r2SCAN ΔSCF run on Ga-Zn-O in the amorphous phase (Ga:Zn at. ratio 1:1), Zn atom (with a share of the trapped electrons; neighbours O at 1.95, 2.07 and 2.10 Å; nearest metal Ga at 2.43 Å; 1.54 Å from the defect) at an O vacancy (charge 0; the missing O was bonded to 1 Ga and 2 Zn; nearest metals Ga at 1.4 Å, Zn at 1.5 Å, Zn at 1.8 Å, Ga at 3.3 Å and Ga at 3.4 Å) (remark: not checked against measurements; a learned potential made the glass) finished: zinc 2p core-level binding energy minus its mean value in the film without defects = 0.48 eV
LAK ΔSCF on r2SCAN geometries run on amorphous In-Ga-Zn oxide (In:Ga:Zn = 1:3:6), Zn atom (neighbours O at 1.95, 1.97, 2.00 and 2.01 Å; nearest metal Zn at 2.75 Å), defect-free, quenched sample 6 (remark: not checked against measurements; a learned potential made the glass) finished: zinc 2p core-level binding energy minus its mean value in the film without defects = 0.07 eV